CsCl-type cobalt monosilicide (Pm-3m) was studied in PET-OMat-S (machine-learned potential), where its energy relative to the P213 phase equals 201.2 meV/atom.